Computed values

crystal & case & functional & remark & result \\
\hline
V_Ga near the interface of Al2O3 with the (110) face of In0.5Ga0.5As & distance 9.1 Å into In0.5Ga0.5As from interface 2, (110) lower face of In0.5Ga0.5As meeting Al2O3, site coordinated by 4 As & HSE06 hybrid DFT & one site in one model; this method missed its lab check & A_iso(75As) of the atom with the highest spin population, q = -2 351.1 MHz \\
interfacial As dangling bond backed by three Ga, with Cl added, in HfO2/GaAs(110) & depth 1.1 Å in GaAs, interface 2 = lower (110) GaAs face meeting HfO2 & HSE06 hybrid DFT & one site in one model; the passivant doesn't stay bonded at the defect; the defect moves or rebonds away from this site; its depth differs with its charge; this method missed its lab check & A_iso(75As) of the atom with the highest spin population, q = -1 188.7 MHz \\